Calculations on the aqueous cleavage of the Si-O bond of SiF3-OH by water (3 further explicit waters, in pure water, associative path) with ωB97M-V/SMD//B3LYP-D4 (remark: this method missed its lab check) yield a Gibbs energy of the fourth transition state relative to the separated reactants (Si-O breaks, 25 °C) of 20.4 kJ/mol and a Gibbs energy of the product complex relative to the separated reactants (25 °C) of 7.7 kJ/mol.
With ωB97M-V/C-PCM//B3LYP-D4, we obtain for the aqueous cleavage of the Si-N bond of Si(NHSiH3)2(OH)-NHSiH3 (a cluster model of silicon nitride) by water (helped by NH3) (3 further explicit waters, etchant at 1 mol/L, associative path) (remark: this method missed its lab check; in ωB97M-V/SMD it lies below a neighboring minimum, so is no barrier from that side) a Gibbs energy of the fourth transition state relative to the separated reactants (Si-N breaks, 25 °C) of 39.5 kJ/mol.
With PBE0-D3(BJ)/SMD//B3LYP-D4, we obtain for aqueous-phase oxidation of the silicon–hydrogen bond in Si(OH)F₂-H by peroxyacetic acid (3 further explicit waters, etchant at 1 mol/L, multistep oxidation) (remark: this method missed its lab check) a Gibbs energy of the fourth transition state relative to the separated reactants (H-O forms, Si-H breaks and O-O breaks, 25 °C) of 72.6 kJ/mol and a Gibbs energy of the product complex relative to the separated reactants (25 °C) of -436.5 kJ/mol.
Calculations on the acid-hydrolytic rupture of the Si–N linkage of Si(NH₂)₂F-NHSiH₃ (a molecular model of silicon nitride) by H₃O⁺ in aqueous media (6 further explicit waters, etchant at 1 mol/L, associative path) with PBE0-D3(BJ)/SMD//B3LYP-D4 (remark: this method missed its lab check) yield a Gibbs energy of the fourth transition state relative to the separated reactants (Si-O forms, 25 °C) of -32.0 kJ/mol, a Gibbs energy of the fourth intermediate relative to the separated reactants (adduct, 25 °C) of -56.6 kJ/mol, a Gibbs energy of the fifth intermediate relative to the separated reactants (adduct, 25 °C) of -38.7 kJ/mol, a Gibbs energy of the sixth transition state relative to the separated reactants (2 H transfers, 25 °C) of -34.8 kJ/mol, a Gibbs energy of the sixth intermediate relative to the separated reactants (adduct, 25 °C) of -86.8 kJ/mol and a Gibbs energy of the seventh transition state relative to the separated reactants (Si-N breaks, 25 °C) of -65.2 kJ/mol.
With ωB97M-V/SMD//B3LYP-D4, we obtain for Ge–O bond scission in Ge(OH)₂F-OGe(OH)₃, a molecular model of GeO₂, via acidic hydrolysis with H₃O⁺ in water (3 further explicit waters, etchant at 1 mol/L, associative path) (remark: this method missed its lab check; probably too high, as the hydronium must stay beside the bond) a Gibbs energy of the fourth transition state relative to the separated reactants (Ge-O breaks, 25 °C) of 49.0 kJ/mol and a Gibbs energy of the product complex relative to the separated reactants (25 °C) of 37.5 kJ/mol.
With ωB97M-V/C-PCM//B3LYP-D4, we obtain for the aqueous cleavage of the Ge-N bond of Ge(OH)3-NHGe(OH)3 (a cluster model of the oxidised surface of a nitride of Ge) by F⁻ (3 further explicit waters, etchant at 1 mol/L, associative path) (remark: this method missed its lab check) a Gibbs energy of the fourth transition state relative to the separated reactants (Ge-N breaks, 25 °C) of 21.6 kJ/mol and a Gibbs energy of the product complex relative to the separated reactants (25 °C) of -25.3 kJ/mol.
Calculations on the Si-N bond-breaking reaction between the SiON model cluster Si(OSiH₃)₃-NHSiH₃ and water in aqueous solution (3 further explicit waters, in pure water, associative path) with ωB97M-V/C-PCM//B3LYP-D4 (remark: this method missed its lab check) yield a Gibbs energy of the fourth transition state relative to the separated reactants (Si-N breaks, 25 °C) of 28.8 kJ/mol and a Gibbs energy of the product complex relative to the separated reactants (25 °C) of -2.8 kJ/mol.
Calculations on the rupture of the Si–N linkage upon OH⁻ attack on Si(NH₂)(OH)₂–NHSiH₃ (a molecular model of silicon nitride) in aqueous media (3 further explicit waters, etchant at 1 mol/L, associative path) with DLPNO-CCSD(T)/CBS//B3LYP-D4 plus ωB97M-V/SMD solvation (remark: this method missed its lab check; in ωB97M-V/SMD it lies below a neighboring minimum, so is no barrier from that side) yield a Gibbs energy of the fourth transition state relative to the separated reactants (H transfer, 25 °C) of 43.7 kJ/mol and a Gibbs energy of the fifth transition state relative to the separated reactants (Si-N breaks and H transfer, 25 °C) of 45.4 kJ/mol.
Calculations on the oxidative attack of aqueous HO₂⁻ on the Ge–Si bond of the Ge(SiH₃)(OH)₂–SiH₃ cluster model of SiGe (3 further explicit waters, etchant at 1 mol/L, multistep oxidation) with ωB97M-V/SMD//B3LYP-D4 (remark: this method missed its lab check) yield a Gibbs energy of the fourth transition state relative to the separated reactants (Ge-O forms and O-O breaks, 25 °C) of 23.7 kJ/mol and a Gibbs energy of the product complex relative to the separated reactants (25 °C) of -460.3 kJ/mol.
Calculations on the aqueous cleavage of the Ge-O bond of Ge(OH)3-OSiH3 (a cluster model of SiGe's oxide) by NH3 (3 further explicit waters, etchant at 1 mol/L, associative path) with r2SCAN-D4/SMD//B3LYP-D4 (remark: this method missed its lab check; in ωB97M-V/SMD it lies below a neighboring minimum, so is no barrier from that side) yield a Gibbs energy of the fourth transition state relative to the separated reactants (Ge-O breaks, 25 °C) of 39.4 kJ/mol.
Calculations on Si–N bond cleavage in the silicon oxynitride cluster model Si(OSiH₃)₂(NH₂)-NHSiH₃ by F⁻ in aqueous solution (3 further explicit waters, etchant at 1 mol/L, associative path) with ωB97M-V/SMD//B3LYP-D4 (remark: this method missed its lab check; in ωB97M-V/SMD it lies below a neighboring minimum, so is no barrier from that side) yield a Gibbs energy of the fourth transition state relative to the separated reactants (H transfer, 25 °C) of 46.2 kJ/mol and a Gibbs energy of the fifth transition state relative to the separated reactants (H transfer, 25 °C) of 54.9 kJ/mol.
With ωB97M-V/SMD//B3LYP-D4, we obtain for the aqueous cleavage of the Si-O bond of SiF3-OSi(CH3)3 (a cluster model of a silylated oxide or low-k film) by H3PO4 (3 further explicit waters, etchant at 1 mol/L, associative path) (remark: this method missed its lab check) a Gibbs energy of the fourth transition state relative to the separated reactants (Si-O breaks, 25 °C) of 56.0 kJ/mol and a Gibbs energy of the product complex relative to the separated reactants (25 °C) of 38.7 kJ/mol.
With ωB97M-V/C-PCM//B3LYP-D4, we obtain for the aqueous cleavage of the Si-N bond of SiF3-N(SiH3)2 (a cluster model of silicon nitride) by F⁻ (3 further explicit waters, etchant at 1 mol/L, associative path) (remark: this method missed its lab check) a Gibbs energy of the fourth transition state relative to the separated reactants (Si-N breaks, 25 °C) of -39.3 kJ/mol and a Gibbs energy of the product complex relative to the separated reactants (25 °C) of -63.9 kJ/mol.
Calculations on the aqueous cleavage of the Ge-O bond of Ge(OH)2F-OSiH3 (a cluster model of SiGe's oxide) by HF2⁻ (3 further explicit waters, etchant at 1 mol/L, associative path) with r2SCAN-D4/SMD//B3LYP-D4 (remark: this method missed its lab check) yield a Gibbs energy of the fourth transition state relative to the separated reactants (Ge-O breaks, 25 °C) of -7.4 kJ/mol and a Gibbs energy of the product complex relative to the separated reactants (25 °C) of -26.8 kJ/mol.
With LC-ωPBE-D3(BJ)/SMD//B3LYP-D4, we obtain for the Br₂-induced oxidation in water of the Ga–As linkage in a GaCl₂(H₂O)–AsH₂ cluster representing GaAs (3 further explicit waters, etchant at 1 mol/L, multistep oxidation) (remark: this method missed its lab check; includes the metal's uptake of water; the metal may hold too few waters) a Gibbs energy of the fourth transition state relative to the separated reactants (Ga-Br forms and As-Br breaks, 25 °C) of -129.0 kJ/mol, a Gibbs energy of the fourth intermediate relative to the separated reactants (with the bond whole and a new group other than water on the metal after the oxidant has split, 25 °C) of -135.0 kJ/mol, a Gibbs energy of the fifth intermediate relative to the separated reactants (with the bond whole and a new group other than water on the metal after the oxidant has split, 25 °C) of -169.2 kJ/mol, a Gibbs energy of the sixth transition state relative to the separated reactants (As-Br forms and H transfer, 25 °C) of -142.5 kJ/mol, a Gibbs energy of the sixth intermediate relative to the separated reactants (with the bond whole and a new group other than water on the metal after the oxidant has split, 25 °C) of -169.6 kJ/mol and a Gibbs energy of the seventh transition state relative to the separated reactants (Ga-As breaks, 25 °C) of -136.8 kJ/mol.
With LC-ωPBE-D3(BJ)/SMD//B3LYP-D4, we obtain for the aqueous cleavage of the Si-N bond of SiF3-NHSiH3 (a cluster model of silicon nitride) by water (helped by NH4⁺) (3 further explicit waters, etchant at 1 mol/L, associative path) (remark: this method missed its lab check; no saddle was found, so a constrained structure stands in for it) a Gibbs energy of the fourth transition state relative to the separated reactants (Si-N breaks, 25 °C) of 5.3 kJ/mol.
Calculations on the cleavage of the Si–O bond by aqueous F⁻ in the Si(OSiH₃)F₂-OSiH₃ cluster model of SiO₂ (3 further explicit waters, etchant at 1 mol/L, associative path) with ωB97M-V/C-PCM//B3LYP-D4 (remark: this method missed its lab check) yield a Gibbs energy of the fourth transition state relative to the separated reactants (Si-O breaks, 25 °C) of 25.7 kJ/mol and a Gibbs energy of the product complex relative to the separated reactants (25 °C) of -0.8 kJ/mol.
Calculations on the Si–N scission of a water-solvated silicon nitride cluster (Si(NH₂)₂F-NHSiH₃) by H₃PO₄ in combination with the H₃O⁺ cation (3 further explicit waters, etchant at 1 mol/L, its parts already together, associative path) with ωB97M-V/SMD//B3LYP-D4 (remark: this method missed its lab check) yield a Gibbs energy of the fourth transition state relative to the separated reactants (H transfer, 25 °C) of -83.3 kJ/mol, a Gibbs energy of the fourth intermediate relative to the separated reactants (adduct, 25 °C) of -117.6 kJ/mol, a Gibbs energy of the fifth intermediate relative to the separated reactants (adduct, 25 °C) of -134.6 kJ/mol, a Gibbs energy of the sixth transition state relative to the separated reactants (Si-N breaks, 25 °C) of -88.9 kJ/mol and a Gibbs energy of the product complex relative to the separated reactants (25 °C) of -129.8 kJ/mol.
With r2SCAN-D4/SMD//B3LYP-D4, we obtain for the Si–N scission of a water-solvated silicon nitride cluster (Si(NHSiH₃)₂F-NHSiH₃) by HF in combination with the H₃O⁺ cation (3 further explicit waters, etchant at 1 mol/L, its parts already together, associative path) (remark: this method missed its lab check; in ωB97M-V/SMD it lies below a neighboring minimum, so is no barrier from that side) a Gibbs energy of the fourth transition state relative to the separated reactants (H transfer, 25 °C) of -41.8 kJ/mol.
With ωB97M-V/C-PCM//B3LYP-D4, we obtain for OH⁻-mediated Si–O cleavage of SiF₃-OGe(OH)₃, a cluster model of oxidized SiGe, in aqueous solution (3 further explicit waters, etchant at 1 mol/L, associative path) (remark: this method missed its lab check; the vibrations don't confirm a saddle) a Gibbs energy of the fourth transition state relative to the separated reactants (Si-O breaks, 25 °C) of -26.3 kJ/mol.
Calculations on the reaction in water in which HO₂⁻ retains its O–O bond while cleaving the Si–O bond of a Si(OSiH₃)F₂-OSiH₃ cluster used to model SiO₂ (3 further explicit waters, etchant at 1 mol/L, associative path) with r2SCAN-D4/SMD//B3LYP-D4 (remark: this method missed its lab check) yield a Gibbs energy of the fourth transition state relative to the separated reactants (Si-O breaks, 25 °C) of 7.3 kJ/mol and a Gibbs energy of the product complex relative to the separated reactants (25 °C) of -25.9 kJ/mol.
With ωB97M-V/SMD//B3LYP-D4, we obtain for Si–O bond cleavage in the silicon oxynitride cluster model SiF₃-OSi(NH₂)₃ by HF₂⁻ in aqueous solution (3 further explicit waters, etchant at 1 mol/L, associative path) (remark: this method missed its lab check) a Gibbs energy of the fourth transition state relative to the separated reactants (Si-O breaks, 25 °C) of -21.8 kJ/mol, a Gibbs energy of the fourth intermediate relative to the separated reactants (adduct, 25 °C) of -39.9 kJ/mol, a Gibbs energy of the fifth transition state relative to the separated reactants (Si-F forms, 25 °C) of -26.4 kJ/mol, a Gibbs energy of the fifth intermediate relative to the separated reactants (adduct, 25 °C) of -74.5 kJ/mol, a Gibbs energy of the sixth transition state relative to the separated reactants (4 H transfers, 25 °C) of -21.7 kJ/mol and a Gibbs energy of the sixth intermediate relative to the separated reactants (adduct, 25 °C) of -43.7 kJ/mol.
With ωB97M-V/C-PCM//B3LYP-D4, we obtain for hydrolysis of the Si–O bond in the SiO₂ cluster model Si(OH)₂F-OSiH₃ by H2O in aqueous solution (3 further explicit waters, in pure water, associative path) (remark: this method missed its lab check) a Gibbs energy of the fourth transition state relative to the separated reactants (Si-O breaks, 25 °C) of 55.2 kJ/mol and a Gibbs energy of the product complex relative to the separated reactants (25 °C) of 23.5 kJ/mol.
Calculations on the rupture of the Si–N linkage upon H₂F₃⁻ attack on Si(NH₂)₂(OH)–NHSiH₃ (a molecular model of silicon nitride) in aqueous media (3 further explicit waters, etchant at 1 mol/L, associative path) with ωB97M-V/C-PCM//B3LYP-D4 (remark: this method missed its lab check; in ωB97M-V/SMD it lies below a neighboring minimum, so is no barrier from that side) yield a Gibbs energy of the fourth transition state relative to the separated reactants (H transfer, 25 °C) of -21.0 kJ/mol.
Calculations on the aqueous cleavage of the Zn-O bond of Zn(OH)(H2O)2-OGa(OH)2(H2O) (a cluster model of an oxide of In, Ga, Zn or Sn, such as IGZO or ITO) by oxalic acid (3 further explicit waters, etchant at 1 mol/L, a path on which the metal first binds the new group) with LC-ωPBE-D3(BJ)/SMD//B3LYP-D4 (remark: this method missed its lab check; includes the metal's uptake of water; the metal may hold too few waters; forms with a further bridge, which can be much lower, were left out) yield a Gibbs energy of the fourth transition state relative to the separated reactants (Zn-O breaks, 25 °C) of -40.9 kJ/mol and a Gibbs energy of the product complex relative to the separated reactants (25 °C) of -65.2 kJ/mol.
Calculations on the aqueous cleavage of the Si-O bond of SiF3-OSi(NH2)3 (a cluster model of silicon oxynitride) by F⁻ (3 further explicit waters, etchant at 1 mol/L, associative path) with ωB97M-V/SMD//B3LYP-D4 (remark: this method missed its lab check) yield a Gibbs energy of the fourth transition state relative to the separated reactants (Si-O breaks, 25 °C) of 16.5 kJ/mol and a Gibbs energy of the product complex relative to the separated reactants (25 °C) of -17.2 kJ/mol.
Calculations on the aqueous cleavage of the Si-Si bond of SiH(OSiH3)2-SiH3 (a cluster model of silicon's native oxide) by F⁻ (3 further explicit waters, etchant at 1 mol/L, associative path) with DLPNO-CCSD(T)/CBS//B3LYP-D4 plus ωB97M-V/SMD solvation (remark: this method missed its lab check) yield a Gibbs energy of the fourth transition state relative to the separated reactants (H transfer, 25 °C) of 62.4 kJ/mol and a Gibbs energy of the product complex relative to the separated reactants (25 °C) of -83.3 kJ/mol.
With ωB97M-V/SMD//B3LYP-D4, we obtain for the aqueous cleavage of the Si-N bond of Si(NH2)3-N(SiH3)2 (a cluster model of silicon nitride) by water (helped by H3PO4) (3 further explicit waters, etchant at 1 mol/L, associative path) (remark: this method missed its lab check) a Gibbs energy of the fourth transition state relative to the separated reactants (Si-O forms and H transfer, 25 °C) of -6.8 kJ/mol, a Gibbs energy of the fourth intermediate relative to the separated reactants (adduct, 25 °C) of -81.8 kJ/mol, a Gibbs energy of the fifth transition state relative to the separated reactants (H transfer, 25 °C) of -42.0 kJ/mol, a Gibbs energy of the fifth intermediate relative to the separated reactants (adduct, 25 °C) of -48.3 kJ/mol, a Gibbs energy of the sixth transition state relative to the separated reactants (Si-N breaks, 25 °C) of -19.4 kJ/mol and a Gibbs energy of the product complex relative to the separated reactants (25 °C) of -88.2 kJ/mol.
Calculations on the cleavage of the Si-N bond in Si(NH₂)(OH)₂-NHSiH₃ (a Si3N4 model cluster) by aqueous F⁻ (3 further explicit waters, etchant at 1 mol/L, associative path) with ωB97M-V/SMD//B3LYP-D4 (remark: this method missed its lab check; in ωB97M-V/SMD it lies below a neighboring minimum, so is no barrier from that side) yield a Gibbs energy of the fourth transition state relative to the separated reactants (Si-N breaks, 25 °C) of 43.2 kJ/mol.
Calculations on the aqueous cleavage of the Si-O bond of Si(OH)F2-OSi(OH)3 (a cluster model of SiO2) by HF2⁻ with NH4⁺ (3 further explicit waters, etchant at 1 mol/L, its parts already together, associative path) with r2SCAN-D4/SMD//B3LYP-D4 (remark: this method missed its lab check) yield a Gibbs energy of the fourth transition state relative to the separated reactants (Si-O breaks, 25 °C) of -1.2 kJ/mol and a Gibbs energy of the product complex relative to the separated reactants (25 °C) of -20.8 kJ/mol.
Calculations on the rupture of the Si–N linkage of Si(NH₂)₂(OH)-NHSiH₃, a molecular model of silicon nitride, by HF together with acetic acid in aqueous medium (3 further explicit waters, etchant at 1 mol/L, its parts already together, associative path) with PBE0-D3(BJ)/SMD//B3LYP-D4 (remark: this method missed its lab check) yield a Gibbs energy of the fourth transition state relative to the separated reactants (2 H transfers, 25 °C) of -9.0 kJ/mol, a Gibbs energy of the fourth intermediate relative to the separated reactants (adduct, 25 °C) of -77.2 kJ/mol, a Gibbs energy of the fifth transition state relative to the separated reactants (Si-N breaks, 25 °C) of -54.0 kJ/mol and a Gibbs energy of the product complex relative to the separated reactants (25 °C) of -93.6 kJ/mol.
Calculations on Si–N bond scission by aqueous HF/H₃PO₄ in the SiN_x model cluster Si(NH₂)₂F-NHSiH₃ (3 further explicit waters, etchant at 1 mol/L, its parts already together, associative path) with r2SCAN-D4/SMD//B3LYP-D4 (remark: this method missed its lab check) yield a Gibbs energy of the fourth transition state relative to the separated reactants (2 H transfers, 25 °C) of -75.1 kJ/mol, a Gibbs energy of the fourth intermediate relative to the separated reactants (adduct, 25 °C) of -123.1 kJ/mol, a Gibbs energy of the fifth transition state relative to the separated reactants (Si-N breaks, 25 °C) of -87.7 kJ/mol and a Gibbs energy of the product complex relative to the separated reactants (25 °C) of -114.4 kJ/mol.